Q: What does hybrid DFT (HSE06) give for a (100)-oriented surface of NaBa4Sb3O12 in Im-3m, no. 229 (a half layer of Ba4O2 termination above O, from the bulk band edges)?
A: The electron affinity is 1.47 eV.

Q: What does hybrid DFT (HSE06) give for a (100)-oriented surface of strontium calcium molybdenum oxide (Sr2CaMoO6) in Pmmn, no. 59 (a half layer of O termination above O, Sr2CaMoO2, O and 2 O, from the bulk band edges)?
A: The ionization potential is 6.66 eV.

Q: What does r2SCAN with HSE06 band edges give for Co on Cu's site in La3CuO2S3 in Pnma (in the growth that favours it most) (remark: further charges may be stable)?
A: The formation energy with Fermi level in mid gap is 0.30 eV.

Q: What does r2SCAN+rVV10 with HSE06 band edges give for the point defect N_S in bismuth indium sulfide (BiInS3) in P2_1/m, no. 11 (Wyckoff 2e, x = 0.75, y = 0.25, z = 0.48)?
A: The transition level above valence band (+3/-1) is 0.53 eV and the transition level below conduction band (+3/-1) is 1.44 eV.

Q: What does DFT (r2SCAN) give for the (110) surface of rock-salt CsF in Fm-3m (ending in CsF over CsF)?
A: The surface energy is 0.30 J/m².

Task: estimate the DFT (r2SCAN) result for F on O's site next to a vacancy of Ge in rutile GeO2 in P42/mnm (remark: the host may rearrange around F_O–v_Ge(0); F_O–v_Ge can rearrange into a lower defect; the host may rearrange around v_Ge(-1); v_Ge can rearrange into a lower defect).
Answer: binding energy (positive if they attract) (F_O(+1) + v_Ge(-1) → F_O–v_Ge(0)) 1.76 eV

Task: estimate the r2SCAN with HSE06 band edges result for the point defect Er_Ba in BaHfSi3O9 in P-6c2, no. 188.
Answer: unpaired electrons outside 4f shells (charge +1) 0.00, unpaired electrons outside 4f shells (charge 0) 1 and unpaired electrons outside 4f shells (charge -1) 0.00

Task: estimate the DD-RSH-CAM result for interstitial H in BiAl2S4 in P4/nnc (remark: further charges may be stable).
Answer: transition level above valence band (+1/-1) 2.60 eV and transition level below conduction band (+1/-1) 1.22 eV

Task: estimate the hybrid DFT (HSE06) result for H_i-Te_P in gallium monophosphide (GaP).
Answer: net spin moment (charge 0) 0 μB

Task: estimate the r2SCAN+rVV10 result for a (110)-oriented surface of potassium aluminum telluride (KAlTe2) in I4/mcm, no. 140 (a half layer of K termination above Te).
Answer: tensile surface stress averaged over directions 0.1 N/m

Q: What does hybrid DFT (HSE06) give for N on O's site in MgPdPt2O6 in Cmmm (site 8p at 0.21 0.37 0)?
A: The transition level above valence band (0/-1) is 1.17 eV and the transition level below conduction band (0/-1) is 1.00 eV.

Q: What does r2SCAN+rVV10 with HSE06 band edges give for N vacancy in C6H4N4O3Zn in P21/c (site 4e at 0.36 0.02 0.89) (remark: further charges may be stable)?
A: The transition level above valence band (+1/0) is 3.18 eV, the transition level below conduction band (+1/0) is 1.05 eV, the transition level above valence band (0/-1) is 4.18 eV and the transition level below conduction band (0/-1) is 0.05 eV.

Q: What does r2SCAN with HSE06 band edges give for the point defect Cl_O in monoclinic disilver carbonate (Wyckoff 2e, x = 0.97, y = 0.25, z = 0.96) (remark: further charges may be stable)?
A: The transition level above valence band (+1/0) is 1.81 eV and the transition level below conduction band (+1/0) is 0.07 eV.

Task: estimate the r2SCAN+rVV10 result for Ti2IrSe6 in C2/m.
Answer: layer thickness between outermost nuclei 3.25 Å, layer spacing in the crystal 6.32 Å and shortest contact between layers 3.69 Å

Task: estimate the DD-RSH-CAM result for the point defect V_O in SrAs2O6 in P-31m, no. 162.
Answer: transition level above valence band (+2/+1) 4.81 eV, transition level below conduction band (+2/+1) 2.80 eV, transition level above valence band (+1/0) 5.04 eV, transition level below conduction band (+1/0) 2.56 eV, transition level above valence band (0/-1) 5.91 eV and transition level below conduction band (0/-1) 1.69 eV

Q: What does DFT (r2SCAN) give for a (001)-oriented surface of barium vanadium oxide (Ba12V4O19) in C2/m, no. 12 (a half layer of Ba2O termination above Ba)?
A: The outer atoms move out from slab middle (Ba) is -0.24 Å and the outer atoms move out from slab middle (O) is -0.09 Å.

Q: What does hybrid DFT (HSE06) give for Mg on W's site in 2H-WS2 in P63/mmc (remark: further charges may be stable)?
A: The transition level above valence band (0/-1) is 0.29 eV, the transition level below conduction band (0/-1) is 1.30 eV, the transition level above valence band (-1/-2) is 1.01 eV and the transition level below conduction band (-1/-2) is 0.58 eV.

Q: What does hybrid DFT (HSE06) give for Sb on Ge's site in Ca2GeO4 in Pnma?
A: The zero phonon line (hole capture at charge 0) is 3.59 eV, the relaxation energy (hole capture at charge 0) is 1.67 eV, the mean phonon energy (hole capture at charge 0) is 58 meV, the lower bound on the Huang Rhys factor (hole capture at charge 0) is 28.7, the classical barrier to nonradiative capture (hole capture at charge 0) is 0.55 eV and the emission peak if radiative (hole capture at charge 0) is 1.92 eV.

Q: What does r2SCAN with HSE06 band edges give for the point defect V_Si in MgCdSi2As4 in I-4, no. 82 (2d position, fractional coordinates 0, 0.5, 0.75, optimal growth conditions for forming this defect) (remark: further charges may be stable)?
A: The formation energy with Fermi level in mid gap is 2.23 eV.

Measurements on Y2O3 (Ia-3) find an electron affinity of 1.84 eV.
Q: What does hybrid DFT (HSE06) give for a (20-1)-oriented surface of B-type yttrium sesquioxide (O termination above O and 2 Y, from the bulk band edges)?
A: The electron affinity is 1.62 eV.

Q: What does DFT (r2SCAN) give for a (001)-oriented surface of barium germanide (Ba7Ge6) in Pnma, no. 62 (2 Ba (out of 6 Ba) termination above 4 Ba (out of 6 Ba), Ge, Ge and BaGe4)?
A: The tensile surface stress averaged over directions is 0.6 N/m.

Q: What does DFT (r2SCAN) give for the neutral point defect V_Ba in barium magnesium fluoride (Ba2Mg3F10) in C2/m, no. 12 (Wyckoff position 4i (0.11, 0, 0.72), Ba-rich limit)?
A: The unrelaxed formation energy is 15.74 eV.

Q: What does r2SCAN with HSE06 band edges give for Ga on Ag's site in chalcopyrite AgGaSe2 in I-42d (remark: further charges may be stable)?
A: The zero phonon line (hole capture at charge +1) is 0.97 eV, the relaxation energy (hole capture at charge +1) is 0.42 eV, the mean phonon energy (hole capture at charge +1) is 18 meV, the lower bound on the Huang Rhys factor (hole capture at charge +1) is 22.6, the classical barrier to nonradiative capture (hole capture at charge +1) is 0.18 eV and the emission peak if radiative (hole capture at charge +1) is 0.56 eV.

Q: What does r2SCAN with HSE06 band edges give for the point defect C_P in skutterudite CeFe4P12 (at the allowed chemical potentials that minimize its formation energy)?
A: The formation energy with Fermi level in mid gap is 3.18 eV.